Calculated properties

Crystal, Symmetry, Case, Functional, Result
cubic Ag2Pb, "Fm-3m, No. 225", fixed Mg2Pb cell, PW91, electronic density of states near the Fermi level (within about 0.2 eV) 0.437 states/eV per atom; mean Fermi velocity ⟨v_F⟩ 9.325 10⁵ m/s
GaAlNSb, Pmm2, -, DFT (LDA), electronic density of states near the Fermi level (within about 0.2 eV) 0.314 states/eV per atom; mean Fermi velocity ⟨v_F⟩ 7.584 10⁵ m/s
tetragonal Sr2ZrRuO6, "I4/m, No. 87", +2% biaxial (001) strain at constant perpendicular cell length, DFT-PBEsol, electronic density of states near the Fermi level (within about 0.2 eV) 0.266 states/eV per atom; spin polarisation in the vicinity of the Fermi level -94.65 %; maximum local spin moment 1.068 μB; elastic strain energy 11.58 meV/atom; avg. in-plane stress (+ = tension) 7.164 GPa
tetragonal TaNbRu6, "P4/mmm, No. 123", under +1.2% shear between [001] and [110], DFT (r2SCAN), electronic density of states near the Fermi level (within about 0.2 eV) 1.097 states/eV per atom; elastic strain energy 1.258 meV/atom; shear stress 2.244 GPa
trigonal Pb3SiGe4, "P3m1, No. 156", +1.5% uniaxial deformation along [1-100], DFT-PBE, electronic density of states near the Fermi level (within about 0.2 eV) 0.122 states/eV per atom
monoclinic ZrTiSi2, "P21/m, No. 11", -, WC, electronic density of states near the Fermi level (within about 0.2 eV) 0.298 states/eV per atom
rutile tungsten(IV) oxide, "P42/mnm, No. 136", -3% biaxial (110) strain at constant perpendicular cell length, optB88-vdW, electronic density of states near the Fermi level (within about 0.2 eV) 0.211 states/eV per atom
cubic BaNbO3, -, +1.5% uniaxial deformation along [110], DFT-PBE, "electronic density of states near the Fermi level (within about 0.2 eV) 0.260 states/eV per atom; elastic strain energy 2.087 meV/atom; uniaxial stress (+ tensile, − compressive) 3.156 GPa"
monoclinic ScTaBi2Cl2, "P2/m, No. 10", -, PBE+D3(BJ), electronic density of states near the Fermi level (within about 0.2 eV) 0.504 states/eV per atom
tetragonal Pb2ZrNbO6, "P4/mmm, No. 123", initial structure: P4/mmm, rSCAN, electronic density of states near the Fermi level (within about 0.2 eV) 0.368 states/eV per atom
monoclinic CoGe, C2/m, -, DFT-PBE, electronic density of states near the Fermi level (within about 0.2 eV) 0.560 states/eV per atom
cubic cadmium(II) oxide, "Fm-3m, No. 225", -, PBE+D3(BJ), electronic density of states near the Fermi level (within about 0.2 eV) 0.043 states/eV per atom; Hill-averaged shear modulus G_H 47.37 GPa; Young's modulus E in the Hill approximation 127.3 GPa; total energy per atom referenced to the zinc-blende (B3) structure -71.73 meV/atom; ν (Hill average) 0.344; polycrystalline longitudinal elastic wave velocity v_l 4.982 km/s